First-principles data

formula  case  theory  remark  result
Ta GB diffusion in fcc Cu (along the Σ3(111)[1-10] STGB)  -  RPBE  the same calculation in r2SCAN missed its lab check  migration energy of the Ta–vacancy pair on Cu sites along [1-10] 0.79 eV; migration energy of the Ta–vacancy pair on Cu sites along [11-2] 0.79 eV
interface diffusion of Ta along the Cu(111)‖3C-SiC(111) coincidence interface (Si-terminated 3C-SiC)  13:9 heterointerface supercell, azimuthal angle 13.9°, misfit strain of -1.4% and -1.4% accommodated in SiC  DFT-PBEsol  the same calculation in r2SCAN missed its lab check; an idealized interface  migration energy of the Ta–vacancy pair on Cu sites along [-101] 2.03 eV; migration energy of the Ta–vacancy pair on Cu sites along [1-21] 2.03 eV